Computed values

## loss of one H atom from adsorbed CH3C(C)CH3 to the surface, forming CH3C(C)CH2* and H*, on Si-terminated Mo5Si3(110)
harmonic transition-state theory on optB88-vdW//rev-vdW-DF2 results
remark: the same calculation in rev-vdW-DF2 missed its lab check on barriers
log10 of the forward rate constant in s⁻¹ (200 °C): 3.7
log10 of the forward rate constant in s⁻¹ (300 °C): 5.4
log10 of the forward rate constant in s⁻¹ (400 °C): 6.6
log10 of the backward rate constant in s⁻¹ (300 °C, per site at unit coverages): 4.9

## formation of HfN* and Cl* from adsorbed HfNCl on (100)-oriented HfN with Hf/N surface termination
harmonic transition-state theory on rev-vdW-DF2 results
remark: this method missed its lab check on barriers; the program warned about an electronic state
log10 of the forward rate constant in s⁻¹ (200 °C): 5.6
log10 of the forward rate constant in s⁻¹ (300 °C): 6.8
log10 of the forward rate constant in s⁻¹ (400 °C): 7.6
log10 of the backward rate constant in s⁻¹ (300 °C, per site at unit coverages): 9.8

## the reaction Ru(C6H6)(chd)* → Ru(chd)* + C6H6* on Ru(0001) precovered with 5.0 O per nm², 1.59 nm² cell, chd: 1,3-cyclohexadiene
harmonic transition-state theory on optB88-vdW//rev-vdW-DF2 results
remark: the same calculation in rev-vdW-DF2 missed its lab check on clean surfaces' barriers; DFT didn't follow the whole path; the saddle is mainly another motion than the bond's breaking; may be too fast, as any rise to the separated fragments isn't counted
log10 of the forward rate constant in s⁻¹ (200 °C): 0.1
log10 of the forward rate constant in s⁻¹ (300 °C): 2.2
log10 of the forward rate constant in s⁻¹ (400 °C): 3.6

## reaction Mo(N(CH3)2)3* → Mo(N(CH3)2)2* + N(CH3)2* on Mo(321)
harmonic transition-state theory on rev-vdW-DF2 results
remark: this method missed its lab check on barriers
log10 of the forward rate constant in s⁻¹ (200 °C): 12.6
log10 of the forward rate constant in s⁻¹ (300 °C): 12.7
log10 of the forward rate constant in s⁻¹ (400 °C): 12.7
log10 of the backward rate constant in s⁻¹ (300 °C, per site at unit coverages): 0.2

## CHNH2(ads) → NH2(ads) + CH(ads) on RhSi(011) with Si termination, MnP structure type, axes b < a < c
harmonic transition-state theory on RPBE//rev-vdW-DF2 results
log10 of the forward rate constant in s⁻¹ (200 °C): 2.4
log10 of the forward rate constant in s⁻¹ (300 °C): 4.2
log10 of the forward rate constant in s⁻¹ (400 °C): 5.4
log10 of the backward rate constant in s⁻¹ (300 °C, per site at unit coverages): 2.5

## the reaction Al(C2H5)2(acac)* → Al(C2H5)2* + acac* on Al/Ir-terminated IrAl(110), acac: acetylacetonate
harmonic transition-state theory on r2SCAN+rVV10//rev-vdW-DF2 results
remark: the same calculation in rev-vdW-DF2 missed its lab check on barriers; a bond is so stretched that an adsorbate may be little more than its pieces; the barrier may be far too high, as the path may not begin at the reactant's lowest pose
log10 of the forward rate constant in s⁻¹ (200 °C): 3.9
log10 of the forward rate constant in s⁻¹ (300 °C): 5.8
log10 of the forward rate constant in s⁻¹ (400 °C): 7.2

## reaction TaH* → Ta* + H* on N-terminated ε-TaN(10-11)
harmonic transition-state theory on RPBE//rev-vdW-DF2 results
log10 of the forward rate constant in s⁻¹ (200 °C): 6.3
log10 of the forward rate constant in s⁻¹ (300 °C): 7.5
log10 of the forward rate constant in s⁻¹ (400 °C): 8.3
log10 of the backward rate constant in s⁻¹ (300 °C, per site at unit coverages): 9.3

## CH3OH* → CH3O* + H* on Rh(111)
harmonic transition-state theory on RPBE//rev-vdW-DF2 results
log10 of the forward rate constant in s⁻¹ (200 °C): 4.8
log10 of the forward rate constant in s⁻¹ (300 °C): 6.1
log10 of the forward rate constant in s⁻¹ (400 °C): 7.1
log10 of the backward rate constant in s⁻¹ (300 °C, per site at unit coverages): 6.2
log10 of the reaction probability per collision from the gas (300 °C): -10.1

## the reaction HCl* + O* → OH* + Cl* on Ir(111)
harmonic transition-state theory on optB88-vdW//rev-vdW-DF2 results
remark: the same calculation in rev-vdW-DF2 missed its lab check on barriers
log10 of the forward rate constant in s⁻¹ (200 °C, per site at unit coverages): 10.9
log10 of the forward rate constant in s⁻¹ (300 °C, per site at unit coverages): 10.9
log10 of the forward rate constant in s⁻¹ (400 °C, per site at unit coverages): 10.9
log10 of the backward rate constant in s⁻¹ (300 °C, per site at unit coverages): 5.8

## the reaction W(CH3)2* → W(CH3)* + CH3* on W(110)
harmonic transition-state theory on optB88-vdW//rev-vdW-DF2 results
remark: the same calculation in rev-vdW-DF2 missed its lab check on barriers
log10 of the forward rate constant in s⁻¹ (200 °C): 5.5
log10 of the forward rate constant in s⁻¹ (300 °C): 6.8
log10 of the forward rate constant in s⁻¹ (400 °C): 7.7
log10 of the backward rate constant in s⁻¹ (300 °C, per site at unit coverages): 7.6

## IrF(ad) → Ir(ad) + F(ad) on IrSi(011) (Si termination, b < a < c)
harmonic transition-state theory on optB88-vdW//rev-vdW-DF2 results
remark: the same calculation in rev-vdW-DF2 missed its lab check on barriers; the saddle has no imaginary mode on a rigid slab; an earlier saddle may be higher
log10 of the forward rate constant in s⁻¹ (200 °C): 6.5
log10 of the forward rate constant in s⁻¹ (300 °C): 7.5
log10 of the forward rate constant in s⁻¹ (400 °C): 8.1
log10 of the backward rate constant in s⁻¹ (300 °C, per site at unit coverages): -1.0

## splitting of surface-bound C2H4 into 2 surface-bound CH2 fragments on silicon-terminated NiSi2(111)
harmonic transition-state theory on rev-vdW-DF2 results
remark: this method missed its lab check on barriers; the barrier may be too low, as DFT didn't follow the whole path
log10 of the forward rate constant in s⁻¹ (200 °C): -4.1
log10 of the forward rate constant in s⁻¹ (300 °C): -1.1
log10 of the forward rate constant in s⁻¹ (400 °C): 1.1
log10 of the backward rate constant in s⁻¹ (300 °C, per site at unit coverages): 6.2
log10 of the reaction probability per collision from the gas (300 °C): -8.5